Computed values

S_Al at the Σ5 (310)[001] STGB of CsCl-type IrAl, substituting on the most open Al site, one solute atom per 0.85 nm² by r2SCAN (remark: not checked against measurements) => segregation energy from a substitutional site in bulk IrAl (negative if bound) -1.93 eV